formula	symmetry	method	ΔH$_{mix}$ relative to PtSe$_2$ (P$\bar{3}$m1) and PtS$_2$ (P$\bar{3}$m1) [meV atom⁻¹]
PtSeS	P3m1	RPA@r2SCAN	10.48